At the r2SCAN+U+rVV10 level, rhombohedral MnCdCl6 (space group R-3m, #166) shows a principal EFG component Vzz at the Cl site of 18.1 ×10²¹ V/m², a Cl-site field-gradient asymmetry parameter of 0.70, a size of the Cl NMR quadrupolar coupling CQ of 35.7 MHz and a position of the highest-frequency peak in the chlorine NQR spectrum of 19.3 MHz.
According to DFT-r2SCAN, L21 AlTiZr2 has a net magnetization of 0.62 μ_B/atom.
According to DFT-r2SCAN, RhZn2Ge (space group P63/mmc) has a number of 4d electrons per rhodium atom in filled states of 8.6, an occupied Rh 4d band centre relative to EF of -3.12 eV, a number of 3d electrons per zinc atom in filled states of 10, an occupied Zn 3d band centre relative to EF of -7.52 eV, a number of 4s electrons per germanium atom in filled states of 1.5 and an occupied Ge 4s band centre relative to EF of -9.36 eV.
At the DFT-r2SCAN level, cubic NpSrF6 (space group Fm-3m, #225) shows a μ0M of 0.18 T.
According to DFT-r2SCAN, monoclinic ordered Cs1.5Rb0.5ReO4 (space group C2/m, #12) has an electron density-of-states effective mass of 9.3 m₀, a Nc at 300 K of 7.1e+20 per cm³, a ΔE to next CB (same spin) of 0.07 eV, a mh* of 17 m₀, a m*_DOS,h of 17 m₀ and a hole effective density of states (Nv) at 300 K of 1.8e+21 per cm³.
At the DFT-r2SCAN level, CeP2O7 (space group P212121) shows a mean Bader effective charge QB of Ce of 2.61 e, a mean Bader effective charge QB of P of 3.90 e and a mean Bader effective charge QB of O of -1.49 e.
According to r2SCAN+rVV10, LiGaHfCl6 (space group P-31c) has a Hf–Cl nearest-neighbor distance of 2.46 angstrom, a Li–Cl nearest-neighbor distance of 2.54 angstrom and a Ga–Cl nearest-neighbor distance of 2.95 angstrom.
According to DFT-r2SCAN, orthorhombic SnIn6Mg5 (space group Immm, #71) has a maximum ρλ over the transport axes of 13.2 ×10⁻¹⁶ Ω m².